First-principles data

Crystal	Case	Method	Remark	Result
wurtzite-structure Al0.67Sc0.33N with 12.5% of its cation sites occupied by B	0 GPa, Al26Sc16B6N48 quasirandom supercell, single configuration, one polar domain	HSE06	the same calculation in r2SCAN+rVV10 missed its lab check	piezoelectric coefficient d33 24.4 pm/V; piezoelectric coefficient d31 -8.4 pm/V; piezoelectric coefficient d15 -2.4 pm/V; piezoelectric strain coefficient d33,f of a laterally clamped film, along c 12.89 pm/V
clean (2×1)-reconstructed Si0.75Ge0.25(001)	reaction SiH4(g) → SiH3* + H* (dissociative adsorption) at the two atoms of one dimer (bare Si and bare Si), surface supercell of 2.41 nm²	HSE06-D3(BJ)//r2SCAN+rVV10	r2SCAN+rVV10 missed its lab check on barriers; one random arrangement of the alloy	activation energy with respect to the adsorbed reactant 0.34 eV; TS energy vs. separated reactants -0.19 eV; reverse barrier 2.08 eV; effective energy barrier (largest climb from any state to any later state on the path) 0.34 eV